First-principles data

When In$_{3}$Te$_{2}$ (R$\bar{3}$m, #166) is calculated with r2SCAN meta-GGA, the volume is 37.3 Å3/atom.

We ran the Bethe-Salpeter equation for an X-ray absorption spectrum (on r2SCAN's bands) on La$_{2}$O$_{9}$Si$_{3}$ (P$\bar{1}$, #2) (element: O) (remark: at one of O's 9 sites) and found that its σ$_{abs}$ at the first O K-edge XAS peak (BSE) is 0.57 Mb.